Compound & Case & Method & Remark & Result \\
\hline
β-Si3N4(0001) with 6.0 NH2 and 6.0 NH per nm² & band of the scissor of NH2 bonded to Hf (mixed with the scissor of NH2 bonded to Hf and Si; 2 modes per cell) at the reacting site after the step N-H* + N-Hf(NH2)3* → (N)2Hf(NH2)2* + NH3 (earlier: HfCl4 binds at N-H and loses Cl as HCl, then NH3 replaces the grafted group's Cl with NH2, releasing HCl (three times)), 1.5 nm² cell & r2SCAN+rVV10 & not checked against measurements; the product may have lower forms & infrared intensity (per cell, field normal to the surface) 76 km/mol \\
GaAs(110) with OH and H coadsorbed one per site on all first-layer Ga and As atoms respectively & band of the Ga-O stretch of OH bonded to Ga (4 modes per cell) at the reacting site before the step O-H* + SiMe3(NMe2) → O-SiMe3* + HNMe2, cell area 1.4 nm² & rev-vdW-DF2 & not checked against measurements & infrared intensity (per cell, field normal to the surface) 59 km/mol \\
otherwise H-passivated Si(001)-(2×1) surface & band of the Ge-Si stretch of SiH3 bonded to Ge (one mode per cell) at the reacting site after the step SiH3Cl(g) → SiH3* + Cl* (at neighbouring atoms of two dimers in one row (bare Ge and bare Ge)), cell area 2.4 nm² & PBEsol & not checked against measurements; the product may have lower forms & infrared intensity (per cell, field normal to the surface) 0.0 km/mol \\
amorphous InGaZnO4 with 6.9 OH/nm² & band of the symmetric N-C stretch of CH2 bonded to C and N (mixed with the N-Si stretch of SiH2 bonded to N and O; rock of CH3 bonded to C; the lower in wavenumber of 2 such; one mode per cell) at the reacting site before the step O-SiH2(NEt2)* + H2O → O-SiH2(OH)* + HNEt2 (earlier: SiH2(NEt2)2 binds at O-H and loses NEt2 as HNEt2), cell area 1.2 nm² & rev-vdW-DF2 & not checked against measurements; one small patch, and a learned potential made the glass & infrared intensity (per cell, field normal to the surface) 0.3 km/mol \\
α-cristobalite SiO2(101) with 4.9 single silanols per nm² & band of the scissor of CH2 bonded to C and N (mixed with the antisymmetric deformation of CH3 bonded to C; 5 modes per cell) at the reacting site after the step O-H* + Hf(NEt2)4 → O-Hf(NEt2)3* + HNEt2, 1.6 nm² cell & r2SCAN+rVV10 & not checked against measurements; the product may have lower forms & infrared intensity (per cell, field normal to the surface) 4.6 km/mol \\
adsorbate-free (-111) face of monoclinic-phase HfO2 & band of the torsion of CH3 bonded to N (mixed with the skeletal bend at N bonded to two C and Hf; the 2nd highest in wavenumber of 3 such; one mode per cell) at the reacting site after the step SiMe2(NMe2)2 → SiMe2(NMe2)* + NMe2*, cell area 1.3 nm² & PBEsol & not checked against measurements; the product may have lower forms; rough, from few k-points & infrared intensity (per cell, summed over both in-plane directions) 5.2 km/mol \\
bare W(110) & band of the antisymmetric W-O stretch of O bonded to Mo and two W (one mode per cell) at the reacting site after the step MoO2Cl2 → MoO2Cl* + Cl*, 1.1 nm² cell & r2SCAN+rVV10 & not checked against measurements; the product may have lower forms & infrared intensity (per cell, field normal to the surface) 1.1 km/mol \\
bare Mo(110) & band of the Mo-C stretch of CH bonded to two C and Mo (mixed with the symmetric Mo-C stretch of CH bonded to two C and two Mo; one mode per cell) at the reacting site after the step C5H5* → C5H4* + H* (earlier: Cp is adsorbed alone), 1.1 nm² cell & rev-vdW-DF2 & not checked against measurements; the product may have lower forms & infrared intensity (per cell, field normal to the surface) 0.4 km/mol \\
clean Ru(0001) surface & band of the antisymmetric stretch of H bonded to B and Ru (the higher in wavenumber of 2 such; one mode per cell) at the reacting site after the step BH3 → BH2* + H*, cell area 1.0 nm² & r2SCAN+rVV10 & not checked against measurements; the product may have lower forms & infrared intensity (per cell, field normal to the surface) 1.7 km/mol \\
bare hexagonal La2O3(0001) & band of the antisymmetric C-H stretch of CH3 bonded to Si (the higher in wavenumber of 2 such; one mode per cell) at the reacting site after the step SiMe3(NMe2) → SiMe3* + NMe2*, 1.2 nm² cell & PBEsol & not checked against measurements; the product may have lower forms & infrared intensity (per cell, field normal to the surface) 0.0 km/mol \\